r²SCAN gives Ca on Ga's site with added H near the interface of Al2O3 on GaN(0001) (3.3 Å into the GaN from interface 1, the Ga face, (0001), of GaN against Al2O3) (remark: one site in one model; its depth differs with its charge; not checked against measurements) an energy gained by binding H, relative to interstitial H 5.1 Å into GaN, for E_F at the GaN valence-band edge of 1.32 eV, an E_b (positive = bound) vs. H_i at 5.1 Å depth in GaN, E_F = (E_V + E_C)/2 of GaN of 1.66 eV and a binding energy (bound if positive) versus interstitial H at a depth of 5.1 Å in GaN, Fermi energy at the CBM of GaN of 1.43 eV.